First-principles data

Compound  Symmetry  Case  Method  Remark  Formation energy [eV]
LaAuAl  Pnma, No. 62  neutral Au vacancy, Au-rich conditions  r²SCAN  ends as Al on Au's site beside a vacancy of Al  2.11